Computed values

Na2S3 (C2/c) | HSE06, on the structure from r²SCAN+rVV10, of the electrons alone, at long wavelengths | refractive index n (HSE06): 2.036 | HSE06 birefringence: 0.539
CuGaTi2O6 (C2/m, No. 12) | HSE06, on the structure from r²SCAN, of the electrons alone, at long wavelengths | refractive index n (HSE06): 2.036 | HSE06 birefringence: 0.498
BiNiO3 (P-1) | HSE06, on the structure from r²SCAN+U, of the electrons alone, at long wavelengths | refractive index n (HSE06): 2.586 | HSE06 birefringence: 0.175
rutile germanium(IV) oxide (P4_2/mnm, No. 136) | HSE06, on the structure from B3LYP, of the electrons alone, at long wavelengths | refractive index n (HSE06): 1.980 | HSE06 birefringence: 0.085; vs measured: refractive index = 2.05 (tetragonal, rutile); GeO2 (hexagonal, P3121): size of the birefringence = 0.04
NaHoF4 (P4/nbm) | HSE06, on the structure from r²SCAN0, of the electrons alone, at long wavelengths | refractive index n (HSE06): 1.452 | HSE06 birefringence: 0.055; vs measured: NaHoF4 (hexagonal, P-6): refractive index = 1.486 (in the basal plane)
Ga2Se5 (I4/m, No. 87) | HSE06, on the structure from r²SCANh, of the electrons alone, at long wavelengths | refractive index n (HSE06): 2.973 | HSE06 birefringence: 0.577
FeAl2O4 (I41/amd) | HSE06, on the structure from r²SCAN+U, of the electrons alone, at long wavelengths | refractive index n (HSE06): 1.825 | HSE06 birefringence: 0.045; vs measured: FeAl2O4 (hercynite, Fd-3m): refractive index = 1.835 (at 589 nm)
Lu2W3O12 (Pbcn) | HSE06, on the structure from r²SCAN, of the electrons alone, at long wavelengths | refractive index n (HSE06): 1.624 | HSE06 birefringence: 0.019
Sm8Si4O14Te5Se (I4_1/amd, No. 141) | HSE06, on the structure from r²SCANh, of the electrons alone, at long wavelengths | refractive index n (HSE06): 2.405 | HSE06 birefringence: 0.029